Computed values

## interstitial H near the interface of SiO2 on the polar faces of 4H-SiC, 1.2 Å into the amorphous SiO2 from interface 1, the Si face, (0001), of 4H-SiC against SiO2, bonded to 1 C at charge +2, bonded to 1 Si at charge -1
r2SCAN meta-GGA results
remark: one site in one model; includes a wider rearrangement of the stack; the same calculation in HSE06 missed its lab check
E(0/-1) − EV in terms of the 4H-SiC valence band edge: 2.34 eV